When Chevrel-phase Mo3Se4 is calculated with DFT (r2SCAN), the elongation of the equilibrium morphology is 1, the particle flatness (Wulff model) is 1.05, the Wulff-averaged surface energy is 0.311 J/m² and the 5 nm particle formation energy is -0.544 eV atom⁻¹.
We ran r²SCAN+rVV10 on In2AsSe [P4/mmm] and found that its elongation of the equilibrium morphology is 1.06, its particle flatness (Wulff model) is 1, its Wulff-averaged surface energy is 0.55 J/m², its 5 nm particle formation energy is -0.323 eV atom⁻¹, its sphericity of the equilibrium crystal shape is 0.91 and its area fraction of {001} facets in the Wulff shape is 19.8 %.
We ran r²SCAN+rVV10 on orthorhombic NiSnY [Pnma, orthorhombic] and found that its elongation of the equilibrium morphology is 1.06, its particle flatness (Wulff model) is 1.11, its fractional area of the dominant set of symmetry-equivalent faces on the Wulff polyhedron is 32 %, its Wulff-averaged surface energy is 1.47 J/m², its 5 nm particle formation energy is -0.501 eV atom⁻¹ and its sphericity of the equilibrium crystal shape is 0.94.
We ran DFT (r2SCAN) on monoclinic ordered Mg0.8Zn0.2O [C2/m, monoclinic] and found that its elongation of the equilibrium morphology is 1.01, its particle flatness (Wulff model) is 1.001, its fractional area of the dominant set of symmetry-equivalent faces on the Wulff polyhedron is 67 %, its Wulff-averaged surface energy is 1.04 J/m², its 5 nm particle formation energy is -2.597 eV atom⁻¹ and its sphericity of the equilibrium crystal shape is 0.81.